Simulation summary

We ran r2SCANh on Sc4GeO8 (space group C2/m) (on the lattice of Ga4GeO8) and found that its calculated bandgap is 5.2 eV.
When rhombohedral RbRhF₆ (space group R-3m) is calculated with r2SCAN+rVV10, the calculated bandgap is 0.3 eV.